Simulation summary

formula & symmetry & case & functional & remark & result \\
\hline
monoclinic PbPu(AsO4)2 & C2/m & - & r2SCAN & - & b-axis hole effective mass 2.1 m_e; mh at 4° to the (100) plane normal 25 m_e \\
monoclinic Ag2Zn & C2/m & - & r2SCAN & - & mean Ag Bader volume 17.5 Å³; mean Zn Bader volume 13.4 Å³ \\
Sc2MgPt4In & P4/mmm & - & r2SCAN & - & In 5p electron count per atom (filled states) 2.4; DOS-weighted average of E − EF over occupied In 5p states -3.93 eV \\
Rh3CuIn4 & I4/mmm & - & r2SCAN & - & ΔEf -0.36 eV atom⁻¹ \\
tetragonal Rb2YbMgAs2 & P-4m2 & - & r2SCAN+rVV10 & - & occupied As 4s band center relative to the valence band maximum -10.82 eV; As 4p electron count per atom (filled states) 4.4; occupied As 4p band center relative to the valence band maximum -2.71 eV \\
rhombohedral Zn3GaAlSe6 & R3 & - & r2SCAN & - & electron effective mass m* 0.19 m_e \\
BiIn2S4 & Imma & - & r2SCAN+rVV10 & - & interband ε2 at 0.5 eV 5.3; interband ε2 at 0.75 eV 2.9; interband ε2 at 1 eV 1.6; interband ε2 at 1.25 eV 1.4; interband ε2 at 1.5 eV 1.9; interband ε2 at 2 eV 2.3 \\
Rb2CuV2O4(PO4)2 & P21/c & - & r2SCAN & - & minimum phosphorus–oxygen bond distance d_min 1.52 angstrom; minimum vanadium–oxygen bond distance d_min 1.62 angstrom; minimum copper–oxygen bond distance d_min 1.92 angstrom; minimum rubidium–oxygen bond distance d_min 2.86 angstrom \\
monoclinic Ba2PbB2S6 & C2/m & - & HSE06 & - & computed minimum direct energy gap 2.83 eV; computed band gap including spin-orbit coupling 1.84 eV; computed direct band gap with SOC 2.70 eV \\
CsSrInBr6 & P312 & - & r2SCAN+rVV10 & - & abs(CQ) for Sr 17.2 MHz; highest Sr NQR frequency 2.87 MHz; In-site Vzz -0.87 ×10²¹ V/m²; In quadrupolar asymmetry parameter ηQ 0.00; abs(CQ) for In 16.2 MHz; highest In NQR frequency 2.70 MHz \\
KSmIn2I6 & R3 & - & HSE06 & 4f levels left out & computed E_gap 3.08 eV \\
Ca3B2N4 & Pnnm & - & r2SCAN & - & atomic volume 14.5 A^3/atom \\
orthorhombic TiOsGe & Ima2 & - & r2SCAN & - & calculated density 11.5 g/cm3 \\
triclinic PdAm(IO3)4 & P1 & - & r2SCAN & - & ΔEf -0.69 eV atom⁻¹ \\
orthorhombic Y3GeC & Pnma & - & r2SCAN & - & Bader partial charge averaged over Y sites 1.61 e; Bader partial charge averaged over Ge sites -2.42 e; Bader partial charge averaged over C sites -2.40 e \\
monoclinic C3H5ClN2O & P2_1/c & - & HSE06 & - & computed minimum direct energy gap 5.86 eV; computed band gap including spin-orbit coupling 5.67 eV \\
CuIn2Se3I & Cm & - & r2SCAN+rVV10 & - & atomic volume 28.3 A^3/atom \\
tetragonal MgNbPt6 & P4/mmm & - & r2SCAN & - & Nb 4d electron count per atom (filled states) 4.0; DOS-weighted average of E − EF over occupied Nb 4d states -3.93 eV; Pt 5d electron count per atom (filled states) 9.0; DOS-weighted average of E − EF over occupied Pt 5d states -3.64 eV \\
orthorhombic Sr5CaAg6 & Immm & - & r2SCAN & - & mean Sr Bader volume 21.3 Å³; mean Ca Bader volume 15.9 Å³; mean Ag Bader volume 37.3 Å³ \\
monoclinic CrTiTe4 & C2/m & - & HSE06 & - & computed E_gap 0.00 eV \\
monoclinic Ag2HfS3 & C2/m & - & r2SCAN & - & mean Ag Bader volume 18.7 Å³; mean Hf Bader volume 12.3 Å³; mean S Bader volume 23.3 Å³ \\
K3Ho(PO4)2 & P21/m & - & r2SCAN & - & valence-band hole effective mass at an angle of 4° to a 7.5 m_e; b-axis hole effective mass 9.9 m_e; hole effective mass at 4° from the normal to the ab plane 15 m_e \\
triclinic C3H7O8Yb & P-1 & - & r2SCAN+rVV10 & - & G 12.2 GPa; Young's modulus 32.1 GPa; transverse contraction ratio 0.32; calculated density 3.15 g/cm3; B 20.5 GPa; universal anisotropy index (5G_V/GR + KV/KR − 6) 6.9 \\
NaBaAgGeS4 & I-4 & - & HSE06 & - & computed minimum direct energy gap 2.73 eV; computed band gap including spin-orbit coupling 2.71 eV \\
orthorhombic RbSrRhF6 & Imma & - & r2SCAN & - & atomic volume 16.9 A^3/atom \\
orthorhombic YZn3 & Pmmn & - & r2SCAN & metallic, and in good metals electrons carry most of the heat & ratio of bulk to shear moduli (K/G) 1.92; longitudinal speed of sound 4.60 km/s; transverse acoustic velocity 2.55 km/s; average elastic wave velocity vm 2.84 km/s; Debye temperature θD 320 K; κph,min 0.77 W/mK \\
monoclinic Y2Co2Sn & C2/c & - & r2SCAN & - & Y 4d PDOS at EF (states/eV/Y atom) 0.35; Co 3d PDOS at EF (states/eV/Co atom) 0.53; Sn 5s PDOS at EF (states/eV/Sn atom) 0.019; Sn 5p PDOS at EF (states/eV/Sn atom) 0.22 \\
orthorhombic La4FeSb2Se10 & Pbcm & - & HSE06 & - & computed minimum direct energy gap 1.74 eV; computed band gap including spin-orbit coupling 1.74 eV \\
cubic MnAuZn2 & Fm-3m & gold-197 Mössbauer spectra & r2SCAN & - & quadrupole splitting (QS) at the Au site 0.00 mm/s \\
CaScBi & P4/nmm & - & r2SCAN+rVV10 & - & abs(CQ) for Sc 9.30 MHz; highest Sc NQR frequency 1.96 MHz; Bi-site Vzz 10.2 ×10²¹ V/m²; Bi quadrupolar asymmetry parameter ηQ 0.00; abs(CQ) for Bi 104 MHz; highest Bi NQR frequency 17.4 MHz \\
orthorhombic RaBiO(BO3) & Pnma & - & r2SCAN & - & Bi 6s electron count per atom (filled states) 1.7; occupied Bi 6s band center relative to the valence band maximum -8.01 eV; Bi 6p electron count per atom (filled states) 1.5; occupied Bi 6p band center relative to the valence band maximum -2.47 eV; B 2p electron count per atom (filled states) 1.0; occupied B 2p band center relative to the valence band maximum -4.06 eV \\
monoclinic TlPrP2S7 & P2_1/c & - & HSE06 & 4f levels left out & computed E_gap 3.37 eV \\